Relaxed structures from a DFT study of these cases:
- interstitial Ar in IrO2 (P42/mnm)
- a neutral Ir vacancy in IrO2 (P42/mnm)
- Ar trapped at a vacancy of Ir in IrO2 (P42/mnm)
- a neutral O vacancy in IrO2 (P42/mnm)
- Ar trapped at a vacancy of O in IrO2 (P42/mnm)
- Ar migration by the interstitial mechanism in IrO2 (P42/mnm)

They can include metastable forms, forms that only their symmetry keeps from distorting, and reference structures, such as a clean host or a free molecule. Many lattices were held, and may come from another functional. Learned potentials proposed many of the starting structures, and made any amorphous part.

A supercell (1 Ar, 48 Ir and 96 O atoms), relaxed in r2SCAN:
145
Lattice="9.0115 9.0115 0 -9.0115 9.0115 0 0 9.0115 9.5318" pbc="T T T"
O -1.398 3.131 0.026
Ir 0.018 4.521 0.002
Ir 4.503 4.505 -0.001
O -3.125 5.891 0.004
O -5.886 7.626 0.004
Ir 4.509 9.012 -0.001
Ir 8.993 8.996 0.001
O -7.614 10.386 0.026
O 1.015 3.778 1.557
O -0.835 5.417 1.576
O 3.652 5.372 1.589
Ir -2.258 6.758 1.588
Ir 2.267 6.773 1.582
O -3.631 8.142 1.582
O 5.36 8.145 1.589
O 0.868 8.155 1.587
O 7.994 9.737 1.556
O -5.281 9.863 1.567
O -0.857 9.871 1.588
O 3.639 9.876 1.584
Ir -6.667 11.219 1.591
Ir -2.245 11.262 1.586
Ir 2.245 11.267 1.586
Ir 6.667 11.31 1.591
O -3.639 12.653 1.584
O 0.857 12.658 1.588
O 5.281 12.667 1.567
O -0.868 14.374 1.586
O 3.63 14.387 1.582
Ir -2.266 15.756 1.582
Ir 2.258 15.771 1.588
O 0.835 17.112 1.576
Ir 0.022 4.613 3.178
O 1.417 5.943 3.178
O -1.391 7.621 3.178
O 3.126 7.621 3.178
Ir -4.476 8.99 3.178
Ir 0.004 9.011 3.178
Ir 4.499 9.013 3.178
O -3.095 10.392 3.178
O 1.391 10.402 3.178
O 5.827 10.445 3.178
O -5.827 12.084 3.178
O -1.391 12.126 3.178
O 3.095 12.136 3.178
O 7.152 12.55 3.179
Ir -4.499 13.516 3.178
Ir -0.004 13.518 3.178
Ir 4.477 13.539 3.178
O -3.126 14.907 3.178
O 1.391 14.907 3.178
O 5.858 14.946 3.178
O -1.416 16.585 3.178
O 3.154 16.594 3.178
Ir -0.024 17.916 3.178
O 1.861 18.991 3.179
Ar -0.002 20.273 3.169
O -0.835 5.416 4.78
O 0.868 8.155 4.769
O -5.281 9.863 4.789
O -0.857 9.871 4.768
O 3.639 9.876 4.772
Ir -6.669 11.219 4.765
Ir -2.245 11.262 4.769
Ir 2.245 11.267 4.77
Ir 6.669 11.31 4.765
O -3.638 12.653 4.772
O 0.857 12.658 4.768
O 5.281 12.666 4.789
O -8.002 12.784 4.798
O -5.36 14.384 4.766
O -0.868 14.374 4.769
O 3.63 14.387 4.774
Ir -6.745 15.784 4.774
Ir -2.266 15.756 4.774
Ir 2.258 15.771 4.768
Ir 6.753 15.77 4.768
O 0.835 17.113 4.78
O -3.651 17.156 4.766
O 5.381 17.153 4.774
O -1.012 18.754 4.799
O 1.398 19.397 6.33
O -1.399 21.154 6.33
O -1.391 7.616 6.36
Ir 0.002 9.011 6.358
O -3.094 10.396 6.365
O 1.388 10.401 6.36
O -5.902 12.149 6.376
O -1.388 12.128 6.36
O 3.093 12.133 6.365
Ir -4.509 13.517 6.357
Ir -0.002 13.518 6.358
Ir 4.479 13.525 6.366
O -7.617 14.932 6.368
O -3.121 14.899 6.36
O 1.391 14.913 6.36
O 5.886 14.903 6.352
O -5.891 16.642 6.36
O -1.395 16.607 6.368
O 3.125 16.638 6.352
Ir -4.503 18.024 6.357
Ir -0.018 18.008 6.355
Ir 4.533 18.015 6.366
O -3.11 19.392 6.377
Ir 0.018 22.544 6.354
O -0.858 9.878 7.947
O -3.65 12.655 7.946
O 0.858 12.651 7.947
O -5.369 14.394 7.935
O -0.874 14.368 7.946
Ir -6.755 15.785 7.946
Ir -2.256 15.755 7.946
Ir 2.256 15.785 7.941
Ir 6.755 15.755 7.941
O -3.643 17.146 7.935
O -8.138 17.173 7.946
O 0.873 17.173 7.942
O -5.362 18.885 7.946
O -0.858 18.889 7.94
O 3.65 18.885 7.942
Ir -2.246 20.279 7.936
Ir 2.246 20.272 7.936
O -3.65 21.666 7.941
O 0.857 21.662 7.94
O -0.873 23.379 7.941
Ir -2.246 11.268 7.952
Ir 2.245 11.261 7.952
O 3.643 14.394 7.953
O 5.368 17.146 7.953
O 3.11 12.149 9.511
O 1.394 14.933 9.52
O 5.891 14.899 9.528
O -1.392 16.628 9.528
O 3.12 16.642 9.528
Ir -4.479 18.015 9.521
Ir 0.002 18.023 9.53
O -3.093 19.407 9.522
O 1.388 19.412 9.527
O 5.9 19.392 9.511
O -1.388 21.14 9.527
O 3.094 21.145 9.522
Ir -0.002 22.529 9.529
Ir 4.479 22.537 9.521
O 1.391 23.924 9.528
O -1.394 25.618 9.519

A supercell (1 Ar, 47 Ir and 96 O atoms), relaxed in r2SCAN:
144
Lattice="9.0115 9.0115 0 -9.0115 9.0115 0 0 9.0115 9.5318" pbc="T T T"
O 1.349 1.707 0
O -1.365 3.081 0
Ir -4.482 4.482 0
Ir -0.006 4.514 0
Ir 4.502 4.51 0
O -3.108 5.889 0
O 1.379 5.91 0
O -5.909 7.616 0
O -1.398 7.631 0
O 3.101 7.634 0
O 7.302 7.663 0
Ir -4.518 9.014 0
Ir -0.01 9.021 0
Ir 4.498 9.018 0
O -3.126 10.409 0
O 1.382 10.409 0
O 5.931 10.377 0
O -1.398 12.138 0
O 3.122 12.12 0
O -5.864 12.155 0
Ir -0.003 13.529 0
O -3.143 14.874 0
O 1.395 14.92 0
Ar 0.358 17.662 0
O 0.879 3.695 1.601
O -0.87 5.373 1.589
O 3.641 5.372 1.595
Ir -2.257 6.763 1.586
Ir 2.247 6.765 1.586
O 5.316 8.132 1.601
O -3.646 8.156 1.585
O 0.855 8.156 1.583
O -5.391 9.88 1.581
O -0.873 9.886 1.584
O 3.639 9.882 1.589
Ir 6.785 11.238 1.605
Ir -6.745 11.315 1.575
Ir -2.264 11.275 1.585
Ir 2.248 11.269 1.586
O 5.389 12.633 1.579
O -3.651 12.662 1.59
O 0.854 12.657 1.585
O -0.868 14.402 1.581
O 3.666 14.358 1.567
Ir 2.287 15.736 1.629
Ir -2.303 15.756 1.575
O 8.115 9.913 1.791
O 0.986 17.038 1.993
Ir -0.006 4.521 3.182
O 1.387 5.901 3.172
O -1.398 7.63 3.171
O 3.11 7.625 3.172
Ir -4.509 9.018 3.174
Ir -0.006 9.018 3.164
Ir 4.49 9.018 3.182
O -3.135 10.422 3.168
O 1.382 10.41 3.171
O 5.862 10.432 3.189
O -5.887 12.128 3.2
O -1.411 12.147 3.168
O 3.119 12.125 3.168
O 7.59 12.161 3.189
Ir -4.506 13.518 3.19
Ir -0.006 13.521 3.174
Ir 4.517 13.506 3.166
O 1.475 14.813 3.208
O -3.116 14.898 3.2
O 5.899 14.903 3.167
O 3.21 16.548 3.208
O -1.426 16.636 3.183
Ir -0.008 18.031 3.224
O 1.388 19.449 3.183
O 0.869 8.142 4.74
Ir -6.742 15.753 4.749
O -0.866 5.381 4.771
O -3.643 8.164 4.761
O -0.88 9.892 4.755
O 3.631 9.877 4.771
Ir -6.761 11.279 4.774
Ir -2.268 11.28 4.755
Ir 2.251 11.278 4.758
Ir 6.743 11.28 4.777
O -3.65 12.662 4.772
O 0.847 12.654 4.761
O 5.361 12.661 4.76
O -5.356 14.368 4.771
O -0.865 14.393 4.761
O 3.656 14.368 4.76
Ir -2.267 15.773 4.774
Ir 2.27 15.754 4.783
Ir 6.745 15.773 4.758
O -3.643 17.176 4.77
O 0.869 17.153 4.792
O -0.88 18.903 4.777
O 3.631 18.889 4.761
O 0.847 21.666 4.77
O -1.427 7.625 6.349
Ir -0.008 9.019 6.308
O -3.149 10.433 6.342
O 1.389 10.436 6.349
O 3.125 12.128 6.332
O -1.422 12.162 6.342
Ir -0.006 13.533 6.349
Ir 4.505 13.517 6.342
O -7.536 14.812 6.324
O 5.895 14.898 6.332
O -5.803 16.549 6.325
Ir 4.49 18.029 6.349
O -5.892 12.125 6.364
Ir -4.494 13.506 6.366
O -3.113 14.903 6.364
O 1.387 14.912 6.36
O -1.398 16.641 6.361
O 3.111 16.637 6.36
Ir -4.51 18.03 6.358
Ir -0.006 18.029 6.368
O -3.135 19.433 6.364
O 1.382 19.421 6.361
O -1.411 21.158 6.364
Ir -0.007 22.532 6.358
O -8.031 17.033 7.539
O -0.896 9.914 7.741
Ir -2.226 11.238 7.927
O 0.879 12.707 7.931
O -0.87 14.385 7.943
O 3.641 14.383 7.937
Ir -6.725 15.736 7.903
Ir -2.257 15.775 7.946
Ir 2.247 15.777 7.946
O 5.316 17.144 7.931
O -3.646 17.168 7.946
O 0.855 17.168 7.949
O -0.873 18.897 7.948
O 3.639 18.894 7.943
Ir -2.264 20.286 7.947
Ir 2.248 20.281 7.946
O -3.652 21.674 7.942
O 0.854 21.669 7.946
Ir 2.266 11.315 7.957
O -3.622 12.633 7.952
O -5.345 14.358 7.965
Ir 6.708 15.756 7.957
O -5.391 18.891 7.951
O -0.869 23.413 7.951

A supercell (1 Ar, 48 Ir and 95 O atoms), relaxed in r2SCAN:
144
Lattice="9.0115 9.0115 0 -9.0115 9.0115 0 0 9.0115 9.5318" pbc="T T T"
O -1.377 3.105 -0.001
Ir -4.501 4.511 -0.001
Ir 0.006 4.539 -0.001
O -3.118 5.908 -0.001
O 1.392 5.917 -0.001
O -5.926 7.644 -0.001
O -1.389 7.627 -0.001
O 3.118 7.612 -0.001
Ir -4.511 9.021 -0.001
Ir 0.003 9.011 -0.001
Ir 4.504 8.997 -0.001
O -3.117 10.403 -0.001
O 1.392 10.399 -0.001
O 5.877 10.403 -0.001
O -5.865 12.142 -0.001
O -1.391 12.111 -0.001
O 3.127 12.126 -0.001
Ir -4.505 13.513 -0.001
Ir -0.007 13.502 -0.001
O -3.143 14.877 -0.001
O 1.386 14.891 -0.001
O -1.466 16.443 0
Ir -0.194 17.806 -0.001
O 0.903 3.715 1.627
O -0.868 5.377 1.592
O 3.646 5.363 1.597
Ir -2.254 6.769 1.584
Ir 2.255 6.759 1.592
O 5.359 8.127 1.589
O -3.65 8.154 1.585
O 0.867 8.152 1.588
O 8.042 9.775 1.602
O -5.356 9.883 1.614
O -0.863 9.868 1.587
O 3.645 9.866 1.584
Ir -2.253 11.257 1.591
Ir 2.26 11.263 1.579
Ir 6.745 11.26 1.588
O -3.636 12.659 1.595
O 0.867 12.651 1.585
O 5.385 12.674 1.582
O -0.884 14.342 1.594
O 3.653 14.389 1.582
Ir -2.291 15.716 1.61
Ir 2.248 15.76 1.587
O 0.807 17.095 1.595
Ir -6.683 11.343 1.703
Ir -0.004 4.52 3.188
O 1.386 5.908 3.186
O -1.387 7.624 3.175
O 3.119 7.615 3.18
Ir -4.503 9.009 3.183
Ir 0.003 9.012 3.174
Ir 4.508 9.004 3.174
O -3.115 10.4 3.184
O 1.388 10.404 3.161
O 5.88 10.411 3.176
O -1.385 12.115 3.179
O 3.131 12.13 3.154
O 7.634 12.116 3.171
Ir -4.484 13.532 3.195
Ir -0.001 13.509 3.175
Ir 4.515 13.526 3.165
O -3.123 14.914 3.207
O 1.396 14.894 3.176
O 5.896 14.919 3.167
O -1.397 16.605 3.181
O 3.109 16.636 3.171
Ir -0.013 18.007 3.183
O 1.392 19.43 3.215
O -5.82 12.121 3.258
O 3.643 9.866 4.75
Ir 2.26 11.264 4.725
O 5.393 12.671 4.748
Ir -2.252 6.759 4.754
O -3.64 8.148 4.766
O 0.87 8.153 4.762
O -0.865 9.867 4.763
Ir -2.249 11.261 4.771
O -8.14 12.662 4.774
O -3.619 12.671 4.783
O 0.871 12.662 4.757
O -5.36 14.387 4.78
O -0.872 14.374 4.758
O 3.651 14.387 4.751
O 8.139 14.374 4.773
Ir -6.758 15.772 4.771
Ir -2.252 15.77 4.776
Ir 2.254 15.772 4.76
O -3.64 17.159 4.765
O 0.87 17.165 4.769
O -0.865 18.879 4.768
O 3.643 18.877 4.781
Ir -2.249 20.272 4.76
Ir 2.259 20.275 4.806
O -1.397 7.593 6.349
Ir -0.013 8.995 6.348
O 1.392 10.418 6.315
O 3.191 12.121 6.272
Ir -0.004 13.532 6.343
Ir 4.528 13.532 6.336
O 1.386 14.919 6.344
O 5.888 14.914 6.324
Ir -4.503 18.02 6.348
O -3.115 19.411 6.347
O -3.132 10.411 6.354
O -5.88 12.13 6.377
O -1.377 12.116 6.36
Ir -4.496 13.526 6.366
O -7.615 14.894 6.355
O -3.115 14.919 6.364
O -5.902 16.636 6.36
O -1.387 16.636 6.356
O 3.119 16.627 6.351
Ir 0.003 18.023 6.356
Ir 4.508 18.016 6.357
O 1.388 19.415 6.37
O -1.386 21.126 6.352
Ir -0.001 22.521 6.356
Ir 2.329 11.343 7.827
O -0.971 9.774 7.929
Ir -2.267 11.26 7.943
O -3.626 12.674 7.949
O 0.903 12.727 7.903
O -5.359 14.389 7.949
O -0.868 14.388 7.939
O 3.646 14.375 7.934
Ir 6.721 15.716 7.921
Ir -6.764 15.759 7.944
Ir -2.254 15.78 7.946
Ir 2.255 15.771 7.939
O -8.204 17.095 7.936
O 5.359 17.139 7.942
O -3.65 17.166 7.945
O 0.867 17.164 7.943
O -5.355 18.894 7.917
O -0.863 18.879 7.944
O 3.645 18.877 7.947
Ir -2.253 20.269 7.94
O -3.636 21.671 7.936
O 0.867 21.662 7.946
O -0.884 23.354 7.937
Ir 2.26 20.275 7.952
Ar 1.03 10.616 9.53
